DFT results

compound  space group  case  method  remark  result
4H-SiC  P63mc  Be on C's site, 4H polytype, charge +1, spin 3/2, on the quasi-cubic site of C, about C3v symmetry, nucleus: C with 4 Si at 1.85 to 1.90 Å, 3.09 Å from the atom with the most spin, mean of 3 alike  r2SCAN on HSE06 geometries  this charge is never the stable one; in a test radical the isotropic part was over 25% off the all-electron value  isotropic HFCC for ¹³C 8.85 MHz; axial component b of the carbon-13 hyperfine tensor (A∥ = a + 2b) 2.38 MHz
cubic carbon  Fd-3m, No. 227  Ge–Mg complex (GeC–MgC), charge +1, spin 1/2, about Cs symmetry, nucleus: C with 3 C at 1.51 to 1.53 Å and 1 Ge at 1.85 Å, 4.26 Å from the atom with the most spin  DD-PBE0 on HSE06 geometries  -  isotropic HFCC for ¹³C 19.5 MHz; axial component b of the carbon-13 hyperfine tensor (A∥ = a + 2b) 11.0 MHz; Voronoi spin population of the atom 0.086 electrons